Formula	Symmetry	System	Functional	Result
orthorhombic Ru2TaTi	Cmmm	Nb_{Ti} (site 2 of 2), 1-in-6 replacement	r2SCAN+D3(BJ)	DOS within ~0.4 eV of EF 0.803 states/eV per atom
tetragonal Ti4GeSi	P4/mcc	-	optB86b-vdW	DOS within ~0.4 eV of EF 0.677 states/eV per atom
tetragonal AuVNb2	P4/mmm	Ta_{Nb}, doped with 25% tantalum	HSE06	DOS within ~0.4 eV of EF 0.699 states/eV per atom
orthorhombic Sn3Si2	Imma	-	r2SCAN	DOS within ~0.4 eV of EF 0.086 states/eV per atom; Hill shear modulus 35.25 GPa; Young's modulus E in the Hill approximation 87.80 GPa; Poisson's ratio (Hill) 0.245; Vickers hardness (empirical model) 5.323 GPa; longitudinal sound velocity vl (polycrystalline) 4.667 km s⁻¹
tetragonal Co8NbTa3	P-4m2	-	r2SCAN+rVV10	DOS within ~0.4 eV of EF 0.999 states/eV per atom; spin polarization near the Fermi level 3.54 %; largest atomic spin magnetic moment 1.516 μB
tetragonal Pd2Ge	I4/mmm	neutral V_{Ge}, periodic cell with 24 atoms	LDA	DOS within ~0.4 eV of EF 0.330 states/eV per atom
orthorhombic AlNi4Y	Cmmm	neutral V_{Y}, periodic cell with 36 atoms	r2SCAN	DOS within ~0.4 eV of EF 0.731 states/eV per atom
cubic InAuNiRh	F-43m	neutral Au_{Ni}, periodic cell with 32 atoms	MGGAC	DOS within ~0.4 eV of EF 0.474 states/eV per atom
orthorhombic Pd2Ta	Immm	Bi_{Ta}, 1-in-9 replacement	LDA	DOS within ~0.4 eV of EF 0.629 states/eV per atom
WP2	C2/m	Y substituting for W, 1 in 12	TM	DOS within ~0.4 eV of EF 0.338 states/eV per atom
orthorhombic elemental manganese	Cmcm	neutral B_{i}, periodic cell with 24 atoms	LDA	DOS within ~0.4 eV of EF 1.236 states/eV per atom
cubic CdFe4Ta	F-43m	-	vdW-DF-cx	DOS within ~0.4 eV of EF 0.829 states/eV per atom; spin polarization near the Fermi level -9.49 %; largest atomic spin magnetic moment 1.612 μB
Sc6O4N	C2	-	r2SCAN	DOS within ~0.4 eV of EF 0.396 states/eV per atom; Hill shear modulus 99.53 GPa; Young's modulus E in the Hill approximation 248.8 GPa; E_mix (ref. Sc6N5 and Sc6O5, both C2/m) -43.07 meV/atom; Poisson's ratio (Hill) 0.250; longitudinal sound velocity vl (polycrystalline) 8.322 km s⁻¹
half-Heusler MgPdSb	F-43m	Sn substituting for Sb, 12.5% Sn	HSE06	DOS within ~0.4 eV of EF 0.316 states/eV per atom
L12 Pt3Sn	Pm-3m	Zn substituting for Pt, 1 in 24	N12	DOS within ~0.4 eV of EF 0.314 states/eV per atom
cubic Co4ZrMg	F-43m	In_{Mg}, 1-in-4 replacement	HSE06	DOS within ~0.4 eV of EF 0.386 states/eV per atom; spin polarization near the Fermi level 0.11 %; largest atomic spin magnetic moment 1.938 μB